At the vdW-DF-cx level, C<sub>4</sub>SiSn<sub>3</sub> in #38 (Ima2 ordering) (remark: doubtful: it includes the strain energy of another functional's geometry) shows a ΔE relative to the P-43m configuration of 33.56 meV atom⁻¹.